{"compound": "bare Rh(111)", "system": "C atom (in C6H14NSi; bonded to H, N and 2 C; one of 2 alike) of reacted SiH3(NiPr2) (split into C6H14NSi (on Rh) and 3 × H (on Rh)), coverage 1.01 per nm²", "method": "r2SCAN ΔSCF on r2SCAN+rVV10 geometries", "remark": "not checked against measurements; other products may be lower", "initial-state part of the C 1s shift (relative to C bonded to H, N and 2 C in gaseous SiH3(NiPr2), after adding the adsorbate-free surface's work function) [eV]": 1.10}
{"compound": "vapor-phase conversion of RhCl(CO)₂ to Rh(N(CH₃)₂)(CO)₂ by protonolysis with HN(CH₃)₂ (byproduct HCl)", "method": "collision-limit rate theory on PBE0-D3(BJ)//ωB97X-D3(BJ)", "remark": "the same calculation in ωB97M-V missed its lab check on rates; no saddle was found, and the real rate may be far lower; the pair may be trapped as a complex", "base-10 logarithm of an upper limit to the limiting high-pressure rate constant k∞ in cm³ molecule⁻¹ s⁻¹ at 100 °C": -19.9, "base-10 logarithm of an upper limit to the limiting high-pressure rate constant k∞ in cm³ molecule⁻¹ s⁻¹ at 200 °C": -18.0, "base-10 logarithm of an upper limit to the limiting high-pressure rate constant k∞ in cm³ molecule⁻¹ s⁻¹ at 300 °C": -16.7, "base-10 logarithm of an upper limit to the limiting high-pressure rate constant k∞ in cm³ molecule⁻¹ s⁻¹ at 400 °C": -15.8}
{"compound": "(0001)-oriented wurtzite-type GaN between Hf(0001) electrodes at zero bias", "system": "8 cation planes thick, hcp Hf strained to fit the film, single domain", "method": "r2SCAN+rVV10", "remark": "not checked against measurements", "bulk ⟨Δz⟩ (mean out-of-plane polar cation–anion offset) [Å]": 0.64}
{"compound": "aqueous cleavage of the Ge-O bond of GeH2(SiH3)-OH (a cluster model of SiGe) by OH⁻", "system": "3 further explicit waters, etchant at 1 mol/L, associative path", "method": "DLPNO-CCSD(T)/CBS//B3LYP-D4 plus ωB97M-V/SMD solvation", "remark": "this method missed its lab check", "reactant-complex free energy at 25 °C, referenced to the free reactants [kJ/mol]": 12.2, "G(TS1) − G(separated reactants) for Ge–O bond formation with H transfer at 25 °C [kJ/mol]": 49.2, "ΔGIM relative to the sum of the isolated reactants (adduct intermediate, T = 25 °C) [kJ/mol]": 40.5, "free energy of the second transition state (Ge–O bond breaking and hydrogen transfer) with respect to the isolated reactants at 25 °C [kJ/mol]": 48.5, "product-complex free energy at 25 °C, referenced to the free reactants [kJ/mol]": 14.7}
{"compound": "an isolated pair of neutral P and Ni atoms", "system": "lowest electronic state found", "method": "scalar-relativistic r2SCAN", "highest occupied molecular orbital energy at a separation of 1.1 Å [eV]": -5.49, "highest occupied molecular orbital energy at a separation of 1.2 Å [eV]": -5.19, "highest occupied molecular orbital energy at a separation of 1.3 Å [eV]": -5.04, "highest occupied molecular orbital energy at a separation of 1.4 Å [eV]": -4.96, "highest occupied molecular orbital energy at a separation of 1.5 Å [eV]": -4.92, "highest occupied molecular orbital energy at a separation of 1.6 Å [eV]": -4.92}
{"compound": "bond scission of adsorbed NH₃ that gives NH₂* and H* on ruthenium (0001)", "method": "optB88-vdW//rev-vdW-DF2", "remark": "the same calculation in rev-vdW-DF2 missed its lab check", "activation barrier relative to the adsorbed reactant [eV]": 1.27, "transition-state energy relative to the gas-phase reactant [eV]": 0.10}
{"compound": "amorphous In-Zn-O with In:Zn = 1:5", "system": "10 O atoms (those within 4 Å of the defect) at interstitial H (charge -1; as H on metal; nearest metals Zn at 1.6 Å, In at 2.1 Å, Zn at 2.6 Å, Zn at 3.2 Å and Zn at 3.2 Å)", "method": "DFT-r2SCAN", "remark": "not checked against measurements; a learned potential made the glass; usually not the lowest form at this charge; without the cell's charged background, about 0.2 eV higher per unit of positive charge", "average O 1s XPS binding-energy shift (initial-state approximation, referenced to the same atoms without the defect) [eV]": -0.24}
{"compound": "*Ti(NH₂)Br₄ → *Ti(NH₂)Br₃ + *Br on the N/Ti-terminated TiN(100) facet", "method": "RPBE//rev-vdW-DF2", "remark": "this method puts whole depositions too far uphill", "surface reaction energy ΔE, each adsorbate in its own cell [eV]": -0.88}
{"compound": "chlorine segregated at the Cu(001)∥TiN(001) coincidence interface", "system": "substituting for Cu 1.6 Å from the interface plane, one solute atom per 0.83 nm², matched at 13:9 surface cells, rotated by 33.7°, TiN strained by 1.5% and 1.5%", "method": "DFT-r2SCAN", "remark": "not checked against measurements; an idealized interface, with no sites tried inside the TiN", "E_seg relative to a substitutional site in bulk Cu (negative if bound) [eV]": -1.61}
{"compound": "Pca2₁ ZrO₂ with 6.25% Ti on the cation sites", "system": "clamped to the polar phase's (001) plane at +1% biaxial strain, in its own lowest orientation, one quasi-random Zr30Ti2O64 cell", "method": "HSE06 on r2SCAN+rVV10 geometries", "remark": "not checked against measurements", "relative energy with respect to the ferroelectric Pca2_1 film [meV per formula unit]": -4.4}
{"compound": "gas-phase dissociation Zr(MeCp)(OMe)⁻ → Zr(OMe)⁻ + MeCp", "method": "ωB97M-V//ωB97X-D3(BJ)", "remark": "not checked against measurements; a ground state's spin is unsure", "energy change on dissociation at 0 K [eV]": 4.42}
{"compound": "the reaction CH3C* → CH2C* + H* on Mo/N-terminated β-Mo2N(001)", "method": "rev-vdW-DF2", "remark": "not checked against measurements", "surface reaction energy ΔE, each adsorbate in its own cell [eV]": -0.20}
{"compound": "β-trisilicon tetranitride", "system": "Mn substitutional on Si, charge -1, spin 2, about Cs symmetry, nucleus: N with 2 Si at 1.69 Å and 1 Mn at 1.89 Å, 1.89 Å from the atom with the most spin", "method": "DD-PBE0 on HSE06 geometries", "¹⁴N isotropic hyperfine coupling constant [MHz]": -0.71, "¹⁴N anisotropic hyperfine constant b (A∥ = a + 2b) [MHz]": 0.97, "¹⁴N nuclear quadrupole coupling constant [MHz]": -1.81, "spin-up minus spin-down electron count in the atom's Voronoi cell [electrons]": 0.051}
{"compound": "insertion channel of the gas-phase SiCl₂ + RhCl(CO)₂ reaction leading to Rh(SiCl₃)(CO)₂", "method": "ωB97X-D3(BJ)", "Rh···Cl separation in the product after cleavage of this bond [Å]": 3.82, "MBO of the broken Rh–Cl bond in the product": 0.03, "Rh–Si internuclear separation for the product's new bond [Å]": 2.24, "Mayer bond order (MBO) of the newly formed Rh–Si bond in the product": 0.88, "Si–Cl internuclear separation for the product's new bond [Å]": 2.03, "Mayer bond order (MBO) of the newly formed Si–Cl bond in the product": 1.21}
{"compound": "SiCl₂OC(CH₃)(CHC(CH₃)(O))(ads) on IrSi(011) with Si surface termination (axis convention b < a < c)", "method": "rev-vdW-DF2", "remark": "some starts fell apart, so it may be short-lived", "net atoms-in-molecules (AIM) charge of the adsorbate [e]": -1.16, "adsorption-induced work function change at a coverage of one adsorbate per 1.57 nm² [eV]": -0.01, "top harmonic vibrational frequency of the adsorbed species [cm-1]": 3067}
{"compound": "a-Al₂O₃ with OH coverage of 7.2 nm⁻²", "system": "surface O atom (bonded to H and 2 Al; donating an H bond to O; 2.5 Å below the adsorbate-free surface's top heavy atom) beside intact adsorbed BCl3, coverage 0.90 per nm²", "method": "HSE06 ΔSCF on r2SCAN+rVV10 geometries", "remark": "its lab check passed, but had no case like this; one small patch, and a learned potential made the glass; the surface is metastable, as it has a lower form; a bond of the surface opens", "O 1s binding energy (referenced to the vacuum level of the adsorbate-free surface, calibrated to one measured line) [eV]": 538.09, "O 1s BE shift from the substrate signal [eV]": 2.10}
{"compound": "adsorbed SiH₂Cl₂ on bare amorphous InGaZnO₄", "system": "coverage 0.86 per nm², reacted: split into SiH2Cl (on O and Zn) and Cl (on Ga), 1 Si-Cl bond opened", "method": "HSE06-D3//r2SCAN+rVV10", "remark": "not checked against measurements; one small patch, and a learned potential made the glass; other products may be lower", "reactive chemisorption energy, gas-phase reference (negative = exothermic) [eV]": -3.03}
{"compound": "W in place of one Rh atom 0.2 Å below the Al/Rh-terminated RhAl(110) surface", "method": "BEEF-vdW on rescaled rev-vdW-DF2 geometries", "remark": "the same calculation in rev-vdW-DF2 missed its lab check on pure metals", "substitution energy of W for Rh relative to bulk W and bulk Rh [eV]": 3.62, "E_seg (vs. equivalent site 4.3 Å deep, negative when this site is preferred) [eV]": 0.24}
{"compound": "Ge", "space_group": "Fd-3m", "system": "interstitial Au at the coherent twin boundary on (111), charge +1, relative to its lowest site in the bulk", "method": "r2SCAN (VASP)", "remark": "not checked against measurements; the reference site may not be converged", "site energy at 0.0 Å from the fault center with 6 Ge neighbors (lower of 2 distinct values) [eV]": -0.025, "site energy at 0.0 Å from the fault center with 6 Ge neighbors (higher of 2 distinct values) [eV]": 0.058, "site energy ΔE for 6-fold Ge coordination, 1.6 Å from the central plane of the planar defect [eV]": -0.122, "site energy at 3.3 Å from the fault center with 6 Ge neighbors (lower of 2 distinct values) [eV]": -0.036, "site energy at 3.3 Å from the fault center with 6 Ge neighbors (higher of 2 distinct values) [eV]": -0.030, "site energy ΔE for 6-fold Ge coordination, 4.9 Å from the central plane of the planar defect [eV]": 0.023}
{"compound": "one Fe atom on free-standing monolayer 1H-MoSe2 with O in place of one Se of the upper face", "system": "where it lands from above, in a periodic sheet of 81 atoms", "method": "HSE06+rVV10 on r2SCAN+rVV10 geometries", "E_HOMO − E_vac (atom side) [eV]": -4.44, "lowest unoccupied level relative to vacuum on the atom side [eV]": -3.88}
{"compound": "TiCl4 adsorbed on bare Nb(110)", "system": "coverage 0.81 per nm², intact", "method": "r2SCAN+rVV10", "remark": "this method missed its lab check", "ΔE_ads (negative means binding) [eV]": -5.00}
{"compound": "the first transition state in the aqueous cleavage of the Ga-Sb bond of Ga(OH)2(H2O)-SbH2 (a cluster model of GaSb) by acid hydrolysis with H3O⁺", "system": "3 further explicit waters, etchant at 1 mol/L, hydrolysis; at this point: 3 H transfers", "method": "B3LYP-D4/C-PCM", "internuclear distance of the scissile Ga–Sb bond to the leaving group [Å]": 2.621, "magnitude of the imaginary wavenumber [cm-1]": 910}
{"compound": "amorphous In-Ga-O with In:Ga = 2:1", "system": "In atom (neighbours O at 2.09, 2.10, 2.16 and 2.16 Å; H at 1.91 Å; nearest metal In at 3.19 Å; 1.91 Å from the defect) at interstitial H (charge -1; as H on metal; nearest metals In at 1.9 Å, In at 1.9 Å, Ga at 2.5 Å, Ga at 2.6 Å and In at 3.2 Å)", "method": "DFT-r2SCAN", "remark": "not checked against measurements; a learned potential made the glass; usually not the lowest form at this charge; includes a lasting rearrangement of the glass; without the cell's charged background, about 0.2 eV higher per unit of positive charge; with the core hole its sign may differ", "ΔEB(In 1s, initial state) with respect to the pristine-film In average [eV]": 0.58, "initial-state chemical shift of the In 1s XPS binding energy from the same atom's defect-free value [eV]": -0.06}
{"compound": "gas-phase dissociation Ru(EtCp)Et → Ru(EtCp) + C2H5", "method": "ωB97M-V//ωB97X-D3(BJ)", "remark": "not checked against measurements", "bond strength (BDE, 0 K) [eV]": 3.13}